DFT results

Calculations on C1 P1 S2 Y4 in P2/m with r²SCAN yield a C$_{46}$ of 17.9 GPa. Calculations on Sc4MoSi3 in I4/mcm with r²SCAN yield a C$_{11}$ of 219 GPa, a C$_{12}$ of 86.4 GPa, a C$_{13}$ of 57.2 GPa, a C$_{33}$ of 207 GPa, a C$_{44}$ of 33.9 GPa and a C$_{66}$ of 87.8 GPa.